Computed values

r²SCAN on HSE06 geometries run on m-hafnium oxide, Sr–Ti complex (Sr_Hf–Ti_Hf), charge -1, spin 1/2, about C1 symmetry, nucleus: O with 3 Hf at 2.05 to 2.12 Å, 2.68 Å from the atom with the most spin (remark: this charge is never the stable one; the sign means little, as η is near 1) finished: quadrupolar coupling constant χ of oxygen-17 = 0.49 MHz
r²SCAN on HSE06 geometries run on monoclinic zirconia (P2₁/c, No. 14), Ge–La complex (Ge_Zr–La_Zr), charge 0, spin 1/2, about C1 symmetry, nucleus: O with 3 Zr at 2.13 to 2.18 Å and 1 O at 2.15 Å, with the most spin (remark: a lower, rearranged state exists) finished: quadrupolar coupling constant χ of oxygen-17 = -7.51 MHz, net unpaired spin inside the atomic Voronoi polyhedron = 0.524 electrons
r²SCAN on HSE06 geometries run on alpha-alumina (R3̄c, No. 167), Se replacing O (Se_O), charge +1, spin 1/2, about C2 symmetry, nucleus: O with 4 Al at 1.89 to 2.05 Å, 2.72 Å from the atom with the most spin, mean of 2 alike (remark: this charge is never the stable one) finished: quadrupolar coupling constant χ of oxygen-17 = 1.96 MHz, net unpaired spin inside the atomic Voronoi polyhedron = 0.086 electrons